crystal; space group; case; method; remark; substitution energy [eV]
hexagonal ZrNiAuAl; P-6m2, hexagonal; lithium-on-nickel substitution (Li_Ni), 1 in 8; LDA; doubtful: it includes the strain energy of another functional's geometry; 0.91
monoclinic YAu4; C2/m, monoclinic; silver-on-gold substitution (Ag_Au), 1 in 24; r²SCAN; -; 0.29
orthorhombic BiSeI; Pnma, orthorhombic; bromine-on-iodine substitution (Br_I), 1 in 8; PET-OMat-S+D3(BJ) (machine-learned potential); -; -0.29
Mn5Si3-type Ti5Si3; -; lutetium-on-titanium substitution (Lu_Ti) (8-fold site), 1 in 20; PET-OMAD-S (machine-learned potential); -; 1.69
tetragonal ZrGeO4; I41/a, tetragonal; nickel-on-zirconium substitution (Ni_Zr), 1 in 4; AM05; doubtful: it includes the strain energy of another functional's geometry; 11.44
orthorhombic PtSi; -; molybdenum-on-platinum substitution (Mo_Pt), 1 in 16; HSE; doubtful: it includes the strain energy of another functional's geometry; 0.83
tetragonal RuCoCu2; P4/mmm, tetragonal; manganese-on-cobalt substitution (Mn_Co), 1 in 9; r²SCAN; doubtful; -0.62
hexagonal SrMg9Ag2; P6/mmm, hexagonal; copper-on-silver substitution (Cu_Ag), 1 in 12; r²SCAN; -; 0.32
orthorhombic InGa5As4Sb2; Pmm2, orthorhombic; silicon-on-gallium substitution (Si_Ga) (site 3 of 5), 1 in 10; HSE; -; 1.59
tetragonal Y4PtIn3; P4/mmm, tetragonal; palladium-on-platinum substitution (Pd_Pt), 1 in 4; GGA-PBEsol; -; 0.56
tetragonal TiCu6GeSe8; I-4m2, tetragonal; iodine-on-selenium substitution (I_Se) (next to 3 Cu and 1 Ti), 1 in 16; r2SCAN+SOC; doubtful: it includes the strain energy of another functional's geometry; -0.02
NiAs-type IrSb; -; platinum-on-iridium substitution (Pt_Ir), 1 in 24; HSE; -; -0.47
titanite-type CaGe2O5; C2/c; Ni substituting for Ge (6-fold site), 1 in 8; HSE; -; 3.88
ScHf2Al9; P4/mmm; Ga substituting for Al (site 4 of 4), 1 in 36; HSE; -; -0.02
tetragonal LiAgGa2S4; I-4, tetragonal; lead-on-silver substitution (Pb_Ag), 1 in 4; SOGGA; doubtful: it includes the strain energy of another functional's geometry; 1.98
Y5Ir3; P63/mcm; Au substituting for Ir, 1 in 12; GGA-PBEsol; -; 0.02
hexagonal Ti4N2AsSb; P-6m2, hexagonal; germanium-on-arsenic substitution (Ge_As), 1 in 4; LDA; doubtful: it includes the strain energy of another functional's geometry; 0.73
pseudowollastonite-type SrSiO3; -; sulfur-on-oxygen substitution (S_O) (site 4 of 5), 1 in 18; r2SCAN+D3(BJ)-ATM; doubtful: it includes the strain energy of another functional's geometry; 3.24
rhombohedral Ti3AlC; R-3m, rhombohedral; molybdenum-on-aluminum substitution (Mo_Al), 1 in 7; PET-OMat-S (machine-learned potential); -; 1.83
tetragonal MgV2Ga4; I4/mmm, tetragonal; molybdenum-on-vanadium substitution (Mo_V), 1 in 8; PET-OMat-S (machine-learned potential); -; 0.30
In4Ga3As6Sb; Cm; Se substituting for As (site 2 of 6), 1 in 18; GGA-PBEsol; doubtful; -0.11
Hf4Ti4C5; R3m; P substituting for C (site 3 of 3), 1 in 10; GGA-PBEsol; -; -0.39
monoclinic GaAlPSb; Pm, monoclinic; selenium-on-antimony substitution (Se_Sb) (site 2 of 2), 1 in 8; MACE-MPA-0 (machine-learned potential); -; -0.75
monoclinic ZrSnS2Se2; Cc, monoclinic; aluminum-on-tin substitution (Al_Sn), 1 in 4; LDA; doubtful: it includes the strain energy of another functional's geometry; -0.99